DFT results

We ran DFT-HSE06 on Ca<sub>3</sub>GeN<sub>3</sub> (space group R-3) and found that its calculated E<sub>g</sub> is 1.2 eV.

We ran r2SCAN+D3(BJ)-ATM on a (010)-oriented MgRhSi<sub>2</sub> surface (space group Cmcm) (4.5 Å film) and found that its calculated E<sub>g</sub> is 0.0 eV.

We ran r2SCAN+rVV10 on a (101)-oriented Y<sub>5</sub>Ru<sub>4</sub>Ni surface (space group P4/mmm) (13.2 Å film) and found that its calculated E<sub>g</sub> is 0.0 eV.

We ran r2SCAN+rVV10 on an ultrathin sheet of MgTeMoO<sub>6</sub> (space group P2<sub>1</sub>2<sub>1</sub>2) (2 layers) and found that its calculated E<sub>g</sub> is 3.3 eV.

When a (100)-oriented PdPtGe surface (space group P4/nmm) (7.7 Å film) is calculated with MS-B86bl, the calculated E<sub>g</sub> is 0.0 eV.

We ran DFT-r2SCAN on a (010)-oriented Cs<sub>2</sub>Pb<sub>2</sub>STe<sub>2</sub> surface (space group C2/m) (13.1 Å film) and found that its calculated E<sub>g</sub> is 1.2 eV.

We ran DFT-HSE06 on a (010)-oriented InGa<sub>4</sub>Al surface (space group C2/m) (9.6 Å film) and found that its calculated E<sub>g</sub> is 0.0 eV.

When a (11-20)-oriented KZnP surface (space group P6<sub>3</sub>/mmc) (8.1 Å film) is calculated with DFT-HSE06, the calculated E<sub>g</sub> is 2.1 eV.

We ran DFT (LDA) on SbInSeTe2 (space group R3m) and found that its calculated E<sub>g</sub> is 0.0 eV.

We ran DFT-HSE06 on a (100)-oriented CoTeO<sub>3</sub> surface (space group Pnma) (12.0 Å film) (remark: not the ground state) and found that its calculated E<sub>g</sub> is 3.6 eV.

We ran N12-SX on a (010)-oriented RbGaP surface (space group C2/m) (9.9 Å film) and found that its calculated E<sub>g</sub> is 1.0 eV.

We ran DFT-HSE06 on ScCu<sub>2</sub>AlGa<sub>2</sub> (space group Cccm) and found that its calculated E<sub>g</sub> is 0.0 eV.

We ran DFT-HSE06 on RaPo<sub>3</sub> (space group P4/mbm) (remark: doubtful: the k-points may have missed a band edge, or a crossing of bands) and found that its calculated E<sub>g</sub> is 1.2 eV.

We ran DFT-PBEsol on a (10-10)-oriented NiWP<sub>2</sub> surface (space group P6<sub>3</sub>/mmc) (5.7 Å film) and found that its calculated E<sub>g</sub> is 0.0 eV.

When the (11-20) surface of PtSbSe (space group P3m1) (3.9 Å film) is calculated with DFT-HSE06, the calculated E<sub>g</sub> is 0.0 eV.

When a (311)-oriented L12-ordered Au<sub>3</sub>Cu surface (4.8 Å film) is calculated with DFT-HSE06, the calculated E<sub>g</sub> is 0.0 eV. Measurements on bulk Au3Cu (ordered L1_2, Pm-3m) find a band gap of 0 eV (metallic, no gap).

When TaV<sub>2</sub>W<sub>3</sub> (space group P4/mmm) is calculated with r2SCAN+SOC, the calculated E<sub>g</sub> is 0.0 eV.

When LaY2Ag3 (space group P4/mmm) is calculated with DFT (LDA), the calculated E<sub>g</sub> is 0.0 eV.

We ran DFT-HSE06 on a (110)-oriented TaNbWSi<sub>6</sub> surface (space group Fmm2) (8.0 Å film) and found that its calculated E<sub>g</sub> is 0.0 eV.

When a (110)-oriented Fe<sub>2</sub>CoNi surface (space group Pmmm) (4.0 Å film) is calculated with DFT-r2SCAN, the calculated E<sub>g</sub> is 0.0 eV.

When CaCuPtGe2 (space group I-4m2) is calculated with HSE12+SOC, the calculated E<sub>g</sub> is 0.0 eV.

We ran HISS on a (100)-oriented Sc<sub>4</sub>CNO<sub>2</sub> surface (space group I4/mmm) (6.7 Å film) and found that its calculated E<sub>g</sub> is 0.0 eV.

When Ru2NiGeSi2 (space group P4/mmm) is calculated with DFT-r2SCAN, the calculated E<sub>g</sub> is 0.0 eV.

We ran DFT-HSE06 on a (001)-oriented MoNi<sub>3</sub> surface (space group Pmmn) (13.2 Å film) and found that its calculated E<sub>g</sub> is 0.0 eV.

When Hg<sub>2</sub>Zn<sub>3</sub>Se<sub>4</sub>Te (space group R3m) is calculated with DFT-HSE06, the calculated E<sub>g</sub> is 0.6 eV.

We ran M05 on triclinic Mo4W4SeSTe14 (space group P1) and found that its calculated E<sub>g</sub> is 1.8 eV.

We ran vdW-DF-cx on KTlCdSnTe<sub>4</sub> (space group I222) and found that its calculated E<sub>g</sub> is 1.1 eV.

When the (0001) surface of CdSb2 (space group P-3m1) (21.9 Å film) is calculated with DFT-PBEsol, the calculated E<sub>g</sub> is 0.0 eV.

When TaNb<sub>9</sub> (space group P4/mmm) is calculated with DFT-PBEsol, the calculated E<sub>g</sub> is 0.0 eV.

When Ti<sub>2</sub>TlInSn<sub>2</sub> (space group Pm) is calculated with r2SCAN-L, the calculated E<sub>g</sub> is 0.0 eV.

When a (110)-oriented KSrRhH<sub>6</sub> surface (space group F-43m) (8.1 Å film) is calculated with DFT-HSE06, the calculated E<sub>g</sub> is 4.3 eV.

We ran DFT-HSE06 on Ti<sub>4</sub>Mo<sub>2</sub>CoNi (space group I4/mmm) and found that its calculated E<sub>g</sub> is 0.0 eV.